compound & space group & functional & density of states within about 0.4 eV of the Fermi energy [states/eV per atom] \\
\hline
TiMoAlN & P-3m1 & r2SCAN meta-GGA & 0.598 \\